- H2 adsorbed on Ru(0001) precovered with 2.9 tmm per nm², 1.02 nm² cell, tmm: trimethylenemethane: r²SCAN+rVV10//rev-vdW-DF2 (remark: the same calculation in rev-vdW-DF2 missed its lab check on clean surfaces; an adsorbed state may be short-lived; it may split as it lands) change in adsorption energy relative to the clean surface (positive = weaker binding) 0.26 eV
- bare, unpassivated (001) surface of the C54 polymorph of TiSi2, surface Ti atom (bonded to 7 Si, and to O of the adsorbate; 0.1 Å below the adsorbate-free surface's top heavy atom) beside reacted O3 (split into 3 × O (on Si and Ti)), adsorption density 0.64 nm⁻²: r²SCAN on r²SCAN+rVV10 geometries (remark: the thin slab distorts; the surface is metastable, as it has a lower form; other products may be lower) ground-state Bader charge of Ti 1.29 e, QTAIM charge of Ti in the presence of the core hole, including the hole's charge 0.89 e
- non-crystalline Si3N4 with 4.3 surface NH2 and 4.3 surface NH per square nanometer, H2O adsorbed on a full inhibitor layer of methanesulfonic acid (bound by MeSO3H + NH2* → CH3SO3* + NH3; 3.4 per nm²), 10 Pa gas pressure, 1.16 nm² cell: transition-state theory on optB88-vdW//r²SCAN+rVV10 (remark: r2SCAN+rVV10 missed its lab check on layers' densities and losses; one patch of a glass that a learned potential made; the slab has a lower form) common logarithm of the fraction of sites occupied by the intact molecule at equilibrium at 250 °C, disregarding reactions -6.0
- wurtzite GaN (space group P63mc), P on N's site next to interstitial F, charge +3: DFT-r2SCAN Ga Bader charge (one atom, 4.1 Å from the defect center) 1.64 e, Ga Bader charge (one atom, 4.8 Å from the defect center) 1.55 e
- one Se atom on free-standing pristine hexagonal bilayer SiO2, where it lands: r²SCAN+rVV10 d_⊥ from the sheet midplane 4.63 Å, partial charge on Se (Bader) 0.01 e, magnetic moment in the PAW sphere of Se 1.12 μB, closest Se···O contact distance between guest and sheet 3.36 Å, closest Se···Si contact distance between guest and sheet 4.00 Å, max. atomic displacement (sheet) 0.02 Å
- ZnTe (space group F-43m), Si on Te's site: DFT-HSE06 nearest-neighbour Si–Zn distance, charge state 0 2.36 Å, magnitude of the Si displacement from its lattice site for defect charge 0 0.22 Å, nearest-neighbour Si–Zn distance, charge state -1 2.34 Å, magnitude of the Si displacement from its lattice site for defect charge -1 0.09 Å, nearest-neighbour Si–Zn distance, charge state -2 2.32 Å, magnitude of the Si displacement from its lattice site for defect charge -2 0.03 Å
- low-cristobalite SiO2(101) (single-silanol coverage: 4.9 nm⁻²), band of the Hf-O stretch of O bonded to Hf and Si (mixed with the O-Si stretch of SiH3 bonded to O; one mode per cell) at the reacting site after the step Hf-O-H* + SiH3(NiPr2) → Hf-O-SiH3* + HNiPr2 (earlier: HfCl4 binds at O-H and loses Cl as HCl, then H2O replaces the grafted group's Cl with OH, releasing HCl (three times)), 1.6 nm² surface cell: r²SCAN+rVV10 (remark: not checked against measurements; the product may have lower forms; less sure, as it couples to atoms that were held) absolute IR intensity A per cell (E-field perpendicular to the surface) 47 km/mol
- metathesis reaction Rh(CH2CHCH2)3 + AlCl3 → Rh(CH2CHCH2)2Cl + Al(CH2CHCH2)Cl2 in the gas phase: transition-state theory with Eckart tunneling on ωB97M-V//ωB97X-D3(BJ) (remark: not checked against measurements; in ωB97M-V at 300 °C it's limited by the products' separation, so only an upper bound; overstated, as the saddle lies below the reactants) decadic logarithm of the fraction of reactive collisions in the infinite-pressure limit at 100 °C -10.7, decadic logarithm of the fraction of reactive collisions in the infinite-pressure limit at 200 °C -8.0, decadic logarithm of the fraction of reactive collisions in the infinite-pressure limit at 300 °C -6.3, decadic logarithm of the fraction of reactive collisions in the infinite-pressure limit at 400 °C -5.1
- dissociative ionization of gaseous Ru(CO)2(PH3) to Ru(CO)2⁺ + PH3 + 2e⁻ by electron impact: r²SCAN-D4//ωB97X-D3(BJ) (remark: not checked against measurements) reaction threshold energy from thermochemistry at 0 K 9.04 eV
- scandium-doped bulk GaN in the graphite-like hexagonal phase (sheets held planar, 50% total doping on a cation basis, alternating doped and undoped sheets), supercell of Ga24Sc24N48, σ_ij = 0 for all components: r²SCAN+rVV10 CN_eff(Sc) 4.7, average bond length of Sc 2.095 Å, CN_eff(Ga) 4.7, average bond length of Ga 2.095 Å, CN_eff(N) 4.7, average bond length of N 2.095 Å
- gas-phase reaction Si(CH2tBu)Cl3 → SiCl3 + CH2tBu: a collision-limit estimate on PBE0-D3(BJ) (remark: not checked against measurements) upper bound on log10(k∞/s⁻¹) at 200 °C -19.5, upper bound on log10(k∞/s⁻¹) at 300 °C -12.5, upper bound on log10(k∞/s⁻¹) at 400 °C -7.6
- gaseous SnH2(OH)⁺, singlet, cation of: dihydrido(hydroxo)tin: ωB97X-D3(BJ) zero point energy (ZPE) 0.731 eV, lowest harmonic frequency 452 cm-1, maximum harmonic wavenumber ν̃_max 3840 cm-1
- the gas-phase dissociation ZnEt(NMe2)⁺ → Zn(NMe2) + C2H5⁺: ωB97M-V//ωB97X-D3(BJ) (remark: not checked against measurements; a structure keeps a stray imaginary mode) dissociation energy at 0 K 3.71 eV
- the gas-phase insertion Si(CH3)3(N(CH3)2) + SiCl2 → CH3N(CH3)Si(CH3)2SiCl2CH3: PW6B95-D3(BJ)//ωB97X-D3(BJ) enthalpy change of the reaction at 298 K -155.2 kJ/mol
- amorphous indium-zinc oxide (1:2 In:Zn), O atom (neighbours Zn at 2.02 Å (which has 5 O), Zn at 2.13 Å (5 O), In at 2.17 Å (5 O), In at 2.19 Å (5 O); 2.45 Å from the defect) at an O vacancy (charge 0; the missing O was bonded to 2 In and 3 Zn; nearest metals Zn at 2.0 Å, In at 2.0 Å, Zn at 2.1 Å, In at 2.2 Å and Zn at 2.5 Å): DFT-r2SCAN (remark: not checked against measurements; a learned potential made the glass; it may ionize in a larger cell; with the core hole its sign may differ) initial-state chemical shift of the O 1s binding energy from its mean in the defect-free film 0.04 eV, ΔE_B(O 1s, initial state) with respect to the same site in the defect-free cell 0.31 eV
- Si substituting for Sc at the Σ5 (210)[001] symmetric tilt grain boundary in L12 Al3Sc, 2.68 solute atoms per nm²: LAK + Landauer transport (remark: the same calculation in r2SCAN missed its lab check on pure metals' clean boundaries; may not be converged) additional specific resistance due to the solute 0.42 fΩ m², areal resistance 1.98 fΩ m², mean electron reflection probability 53.3 %, Landauer conductance per unit cross-sectional area 0.2683 ×10¹⁵ S/m²
- gas-phase reaction Cu3I3 → 3 CuI: RPBE//PBE0-D3(BJ) (remark: not checked against measurements) heat of dissociation at 298 K 436.1 kJ/mol
- hydroxylated tetragonal SrTiO3(001), SrO-ended, with 3.3 OH that bridge two Sr and 3.3 lattice OH per nm², band of the O-H stretch of OH bonded to two Sr (4 modes per cell), 1.2 nm² cell: r²SCAN+rVV10 (remark: the real surface's full reconstruction is left out) mean bond length ⟨r⟩ of the stretching bonds 0.959 Å, Cartesian interatomic force constant along the bond 51.3 eV/Å²
- HCl on the Co(0001) surface covered by one monolayer of H occupying fcc threefold hollows, non-dissociative adsorption, θ = 1.19 nm⁻²: r²SCAN+rVV10 surface preparation energy (distortion to the adsorption geometry) 0.00 eV, energy cost of distorting the adsorbate from its free geometry to its adsorbed geometry 0.00 eV, interaction energy of adsorbate and substrate frozen in their adsorbed geometries -0.17 eV, dispersion component of the adsorption energy from the nonlocal correlation functional -0.10 eV, zero-point vibrational energy difference upon adsorption 0.00 eV, highest harmonic wavenumber of the adsorbate 2857 cm-1
- the reaction Ta(CH3O)3* → Ta(CH3O)2* + CH3O* on Al-terminated Al3Ta(110): optB88-vdW//rev-vdW-DF2 (remark: this method puts whole depositions too far uphill) surface reaction energy ΔE, each adsorbate in its own cell 0.38 eV
- Ti3AlC(001)/m-HfO2(001)/Ti3AlC(001) stack, Ti atom (bonded to 1 H at 2.03 Å, 2 C at 2.10 to 2.11 Å and 2 Al at 2.80 to 2.96 Å; bonded to the added H; 4.1 Å into the electrode from the electrode's outer plane) at interstitial H (4.1 Å into the electrode from the electrode's outer plane) in a stack: PBEsol ΔSCF on r²SCAN geometries (remark: atoms' shifts narrowly missed their lab check; one small model of the interface; the stack's own moments are left out) Ti 2p CLS vs. the same atom with the defect absent -0.02 eV, initial-state Ti 2p binding energy shift relative to the same atom in the defect-free structure -0.01 eV, contribution of final-state screening to the titanium 2p XPS shift compared with the same atom without the defect -0.01 eV
- isolated yttrium adatom on an unsupported 2H-MoTe2 monolayer: r²SCAN+rVV10 (remark: not checked against measurements) formation enthalpy of the neutral defect relative to hcp Y 2.28 eV
- ZrO2:(Gd,Nb) in the polar Pca2₁ phase, on 12.5% and 12.5% of cation sites respectively, no applied stress, one quasirandom Zr24Gd4Nb4O64 supercell, single-domain homogeneous reversal by way of the T phase (P4_2/nmc): DFT-r2SCAN (remark: the same calculation in r2SCAN+rVV10 missed its lab check; real films switch at far lower fields) intrinsic switching field from the maximum slope of the energy path, forward 4.3 MV/cm, ideal coercive field from the steepest point of the switching energy profile, backward 6.3 MV/cm
- Zn (single atom) / free-standing pristine 1L 1H-TaS2, where the atom settles on the sheet: rev-vdW-DF2 (remark: the same calculation in r2SCAN+rVV10 missed its lab check) normal distance to the central plane of the 2D layer 2.80 Å
- gaseous MnI: ωB97M-V//PBE0-D3(BJ) energy of the broken-symmetry quintet relative to the septet 21.3 kJ/mol
- aqueous oxidation of the Si-H bond of Si(NH2)3-H (a cluster model of hydrogen-rich nitride or polysilazane) by H2O2, microsolvated by 3 additional H2O, c(etchant) = 1 mol/L, oxidation in multiple steps: r²SCAN-D4/SMD//B3LYP-D4 (remark: this method missed its lab check; probably overstates the barrier, as another protonated group would leave first) maximum Gibbs energy rise from the reactants or any minimum to a later transition state at 25 °C 58.8 kJ/mol, log10 k (Eyring, per bond, k in s⁻¹, 25 °C, 1 M etchant) 2.5
- amorphous Al2O3 surface bearing 7.2 OH groups per nm², reaction [C6H6N]* + GaMe3 → Me* + [C6H6N]GaMe2 (GaMe3 = trimethylgallium) at a full inhibitor layer of aniline (bound by aniline + OH* → C6H6N* + H2O; 4.5 per nm²), less one molecule per cell,, 10 Pa gas pressure, 1.11 nm² cell: transition-state theory on HSE06-D3(BJ)//r²SCAN+rVV10 (remark: not checked against measurements; an unconfirmed saddle; one patch of a glass that a learned potential made; the slab has a lower form; with estimated vibrations) log10 of the net rate per site in s⁻¹ at 150 °C, ignoring competing reactions -8.8, log10 of the net rate per site in s⁻¹ at 250 °C, ignoring competing reactions -7.8, log10 of the net rate per site in s⁻¹ at 350 °C, ignoring competing reactions -7.0
- InSb (space group F-43m), 1/2[1-10](111) slip, on the shuffle plane, slip plane compressed equibiaxially by 2%: HSE06 on r²SCAN geometries (remark: not checked against measurements; the cell has little or no gap) unstable stacking-fault energy, also relaxed sideways 689 mJ/m²
- wurtzite AlN, Fe interstitial (Fe_i), charge state +2, free-carrier scattering neglected, defect concentration 1 × 10²⁰ cm⁻³: HSE06 (partly with r²SCAN force constants) + T-matrix and Boltzmann transport (remark: the same calculation in r2SCAN missed its lab check on dopants that give free carriers; the defect's scattering is probably a little low) lattice thermal conductivity perpendicular to the c axis at 300 K 174 W/(m K), lattice thermal conductivity along the c axis at 300 K 161 W/(m K)
- zinc-blende SiGe (space group F-43m), vacancy of Si next to interstitial H, an ordered alloy, charge -2, spin 1/2, about Cs symmetry, nucleus: Si with 4 Ge at 2.40 Å, 6.22 Å from the atom with the most spin, mean of 2 alike: r²SCAN on HSE06 geometries (remark: the isotropic part lacks core polarization) isotropic hyperfine constant a(²⁹Si) -7.46 MHz, anisotropic part b of the silicon-29 hyperfine interaction (where A∥ = a + 2b) -0.98 MHz
- a Si vacancy near the interface of SiO2 on Si(110), 6.7 Å into the Si from interface 1, at a site bonded to 4 Si: DFT-HSE06 (remark: one site in one model; this method missed its lab check) isotropic HFCC (29Si) of the atom with the largest spin population, charge state -1 -350.5 MHz
- MgIn3 (space group Pm-3m), r2SCAN structure: LAK + Boltzmann transport with a constant mean free path (remark: the same calculation in r2SCAN missed its lab check; the mean Hall coefficient's sign depends on the scattering that is assumed) ordinary R_H at 295 K (low-field limit, negative if electron-like) 0.466 ×10⁻¹⁰ m³/C